Calculated properties

* zinc-blende gallium phosphide: LDA bulk modulus 90 GPa; vs lab value: bulk modulus 89.3 GPa
* ThRu2Si2 (I4/mmm): PET-OMat-S (machine-learned potential) bulk modulus 162 GPa
* L12 YIn3: SevenNet-0 (machine-learned potential) bulk modulus 52 GPa
* palladium (Fm-3m): MACE-MPA-0 (machine-learned potential) bulk modulus 141 GPa; vs lab value: bulk modulus 180.8 GPa (298 K, isothermal)